Computed values

SrMoO$_{3}$(SeO$_{3}$) [P-1, No. 2] by r²SCAN => gap slope with pressure -6.5 meV/GPa, calculated gap slope with log volume 0.33 eV, calculated least direct gap slope with log volume 0.60 eV, hydrostatic bulk modulus 51.8 GPa
VRhP [Pnma, No. 62] by r²SCAN => gap slope with pressure -1.3 meV/GPa, calculated gap slope with log volume 0.27 eV, log moment slope with log volume 1.87, hydrostatic bulk modulus 200 GPa
C$_{12}$H$_{7}$Br$_{3}$O [P-1, No. 2] by r2SCAN+rVV10 => gap slope with pressure -92.1 meV/GPa, calculated gap slope with log volume 0.92 eV, calculated least direct gap slope with log volume 0.66 eV, hydrostatic bulk modulus 10.0 GPa
MgNiFe₄O₈ [R3m] by r2SCAN+U => gap slope with pressure -9.0 meV/GPa, calculated gap slope with log volume 1.66 eV, calculated least direct gap slope with log volume -0.41 eV, log moment slope with log volume 0.08, hydrostatic bulk modulus 183 GPa
Ba$_{4}$SnS$_{5}$ [I4, No. 79] by r2SCAN+rVV10 => gap slope with pressure -99.9 meV/GPa, calculated gap slope with log volume 4.32 eV, calculated least direct gap slope with log volume 2.97 eV, hydrostatic bulk modulus 43.2 GPa
EuCrGeO$_{5}$ [Pbam, No. 55] by r2SCAN+U => gap slope with pressure 4.2 meV/GPa, calculated gap slope with log volume -0.75 eV, calculated least direct gap slope with log volume -0.71 eV, log moment slope with log volume 0.14, hydrostatic bulk modulus 178 GPa
AgIn$_{2}$SbTe$_{2}$ [Cmc2$_{1}$, No. 36] by r2SCAN+rVV10 => gap slope with pressure 34.9 meV/GPa, calculated gap slope with log volume -1.39 eV, calculated least direct gap slope with log volume -1.35 eV, hydrostatic bulk modulus 40.0 GPa
Mn₂FeSnO₆ [P1] by r2SCAN+U => gap slope with pressure -9.6 meV/GPa, calculated gap slope with log volume 1.70 eV, calculated least direct gap slope with log volume 1.38 eV, log moment slope with log volume 0.20, hydrostatic bulk modulus 177 GPa
Sr2SnS3 [Immm] by r2SCAN+rVV10 => gap slope with pressure -36.4 meV/GPa, calculated gap slope with log volume 2.05 eV, calculated least direct gap slope with log volume 1.50 eV, hydrostatic bulk modulus 56.5 GPa
Li3BS3 [Pnma] by r²SCAN => gap slope with pressure -34.7 meV/GPa, calculated gap slope with log volume 0.97 eV, calculated least direct gap slope with log volume 1.17 eV, hydrostatic bulk modulus 28.1 GPa
C20H20AgF6N4Sb [I-4] by r2SCAN+rVV10 => gap slope with pressure -107 meV/GPa, calculated gap slope with log volume 1.31 eV, calculated least direct gap slope with log volume 1.34 eV, hydrostatic bulk modulus 12.2 GPa
PS$_{2}$ [C2, No. 5] by r2SCAN+rVV10 => gap slope with pressure -94.6 meV/GPa, calculated gap slope with log volume 1.36 eV, calculated least direct gap slope with log volume 0.42 eV, hydrostatic bulk modulus 14.4 GPa
GaSiSe$_{3}$ [P-31m, No. 162] by r2SCAN+rVV10 => gap slope with pressure -50.1 meV/GPa, calculated gap slope with log volume 1.38 eV, calculated least direct gap slope with log volume 0.54 eV, hydrostatic bulk modulus 27.6 GPa
Ba2Ag2F7 [C2/m] by r²SCAN => gap slope with pressure -20.6 meV/GPa, calculated gap slope with log volume 0.79 eV, calculated least direct gap slope with log volume 0.84 eV, log moment slope with log volume 0.12, hydrostatic bulk modulus 38.5 GPa
Ca$_{6}$AlN$_{5}$ [P6$_{3}$/mcm, No. 193] by r²SCAN => gap slope with pressure -12.7 meV/GPa, calculated gap slope with log volume 1.01 eV, calculated least direct gap slope with log volume 1.64 eV, hydrostatic bulk modulus 79.2 GPa
AgFe$_{2}$S$_{3}$ [P2$_{1}$/c, No. 14] by r²SCAN => gap slope with pressure -15.6 meV/GPa, calculated gap slope with log volume 0.77 eV, calculated least direct gap slope with log volume 0.77 eV, log moment slope with log volume 0.35, hydrostatic bulk modulus 49.3 GPa
CuZnP$_{2}$O$_{7}$ [P-1, No. 2] by r²SCAN => gap slope with pressure -7.0 meV/GPa, calculated gap slope with log volume 0.80 eV, calculated least direct gap slope with log volume 0.66 eV, log moment slope with log volume 0.06, hydrostatic bulk modulus 115 GPa
Cs$_{8}$Ga$_{11}$Cl [R-3c, No. 167] by r²SCAN => gap slope with pressure -33.1 meV/GPa, calculated gap slope with log volume 0.45 eV, calculated least direct gap slope with log volume 0.02 eV, hydrostatic bulk modulus 13.7 GPa
BiMn$_{2}$O$_{2}$(PO$_{4}$) [Pnma, No. 62] by r2SCAN+U => gap slope with pressure -41.5 meV/GPa, calculated gap slope with log volume 3.65 eV, calculated least direct gap slope with log volume 3.53 eV, log moment slope with log volume 0.07, hydrostatic bulk modulus 87.9 GPa
Cu$_{2}$VO$_{5}$ [Pnnm, No. 58] by r²SCAN => gap slope with pressure 3.2 meV/GPa, calculated gap slope with log volume -0.22 eV, calculated least direct gap slope with log volume -0.32 eV, log moment slope with log volume 0.70, hydrostatic bulk modulus 69.8 GPa
alluaudite-type NaMnFe$_{2}$(PO$_{4}$)$_{3}$ by r2SCAN+U => gap slope with pressure -22.5 meV/GPa, calculated gap slope with log volume 2.30 eV, calculated least direct gap slope with log volume 2.30 eV, log moment slope with log volume 0.06, hydrostatic bulk modulus 102 GPa
CuAlHfS4 [Imma] by r²SCAN => gap slope with pressure -26.5 meV/GPa, calculated gap slope with log volume 2.44 eV, calculated least direct gap slope with log volume 2.44 eV, hydrostatic bulk modulus 92.0 GPa
chalcopyrite NaPN2 [I-42d] by r²SCAN => gap slope with pressure 14.4 meV/GPa, calculated gap slope with log volume -2.02 eV, calculated least direct gap slope with log volume -3.38 eV, hydrostatic bulk modulus 141 GPa
Sn$_{3}$As$_{2}$S$_{6}$ [P-3, No. 147] by r2SCAN+rVV10 => gap slope with pressure -79.4 meV/GPa, calculated gap slope with log volume 2.93 eV, calculated least direct gap slope with log volume 0.31 eV, hydrostatic bulk modulus 36.9 GPa
W$_{2}$MoTe$_{2}$Se$_{4}$ [P3m1, No. 156] by r2SCAN+rVV10 => gap slope with pressure 64.4 meV/GPa, calculated gap slope with log volume -2.18 eV, calculated least direct gap slope with log volume -2.18 eV, hydrostatic bulk modulus 33.8 GPa
KNiIO$_{6}$ [P312, No. 149] by r²SCAN => gap slope with pressure 16.6 meV/GPa, calculated gap slope with log volume -0.83 eV, calculated least direct gap slope with log volume -0.86 eV, hydrostatic bulk modulus 50.2 GPa
Mn$_{5}$Cr$_{3}$O$_{16}$ [Cm, No. 8] by r2SCAN+U => gap slope with pressure -4.6 meV/GPa, calculated gap slope with log volume 0.67 eV, calculated least direct gap slope with log volume 0.86 eV, log moment slope with log volume 0.65, hydrostatic bulk modulus 144 GPa
Ca₂ScGaSe₅ [Cmc2₁] by r²SCAN => gap slope with pressure -32.0 meV/GPa, calculated gap slope with log volume 1.50 eV, hydrostatic bulk modulus 46.9 GPa
Sr₂PdPtO₆ [R3̄] by r²SCAN => gap slope with pressure 8.8 meV/GPa, calculated gap slope with log volume -1.43 eV, calculated least direct gap slope with log volume -1.57 eV, hydrostatic bulk modulus 162 GPa
Sr2Sb2O2Se3 [C2/m] by r²SCAN => gap slope with pressure -37.9 meV/GPa, calculated gap slope with log volume 1.53 eV, calculated least direct gap slope with log volume 0.81 eV, hydrostatic bulk modulus 40.4 GPa
Mg$_{3}$MnCl$_{8}$ [R-3m, No. 166] by r2SCAN+U+rVV10 => gap slope with pressure -78.2 meV/GPa, calculated gap slope with log volume 1.59 eV, calculated least direct gap slope with log volume 1.59 eV, log moment slope with log volume 0.01, hydrostatic bulk modulus 20.3 GPa
SrCaAl$_{4}$O$_{8}$ [Imm2, No. 44] by r²SCAN => gap slope with pressure 57.1 meV/GPa, calculated gap slope with log volume -5.49 eV, calculated least direct gap slope with log volume -5.25 eV, hydrostatic bulk modulus 96.1 GPa